{"compound": "bare W(110) versus AlN(0001), with NH2 on three in four of the top Al atoms and NH3 on the rest", "system": "initial uptake of tetrakis(dimethylamido)hafnium after the inhibitor butanal (100 Pa; a layer with a one-molecule gap in each cell wherever it stays), precursor at 10 Pa", "method": "transition-state theory on r²SCAN+rVV10 (no better than guessing on published processes)", "remark": "this method missed its lab check on sticking probabilities; first steps on ideal surfaces, not a film's selectivity; the limits are for a further step that takes 1 s or no time; this approach missed its lab check on selectivity; uptake on AlN is rough; uptake on W(110) may be too high", "lower bound on log10 of the ratio of uptake rates, W(110) to AlN, at 150 °C": 4.1, "lower bound on log10 of the ratio of uptake rates, W(110) to AlN, at 250 °C": 2.8, "lower bound on log10 of the ratio of uptake rates, W(110) to AlN, at 350 °C": 2.0, "upper end of the range of log10(rate on W(110) / rate on AlN) for uptake at 150 °C": 7.0, "upper end of the range of log10(rate on W(110) / rate on AlN) for uptake at 250 °C": 5.2, "upper end of the range of log10(rate on W(110) / rate on AlN) for uptake at 350 °C": 3.9}